DFT results

Q: What does rev-vdW-DF2//r2SCAN+rVV10 give for the reaction O-Ta(NMe2)4* + H2S → O-Ta(NMe2)3(SH)* + HNMe2 (co-reactant's ligand exchange; following O-H* + Ta(NMe2)5 → O-Ta(NMe2)4* + HNMe2; the grafted Ta is bonded to one O of the surface) on α-cristobalite SiO2(101) surface with 4.9 single silanol groups/nm² (1.63 nm² cell) (remark: not checked against measurements)?
A: The initial-state adsorption energy ΔE_ads (negative if energetically favourable) is -0.40 eV, the ΔE_rxn (separated reactants → separated products) is -0.43 eV, the overall reaction energy at the most favourable site found (isolated reactants → isolated products) is -0.47 eV, the energy of the adsorbed products relative to the separated reactants, prior to desorption is -1.14 eV and the desorption energy E_des of the gaseous product is 0.71 eV.